Calculations on Ca3Ru2Au (P4/mmm) with rMS-RPBEl (remark: doubtful) yield a net moment of 0.36 μB per atom.

With LDA+U, we obtain for TlCoCl3 (P63/mmc, #194) (under biaxial strain of -0.8% in the (10-10) plane) a net moment of 0.60 μB per atom.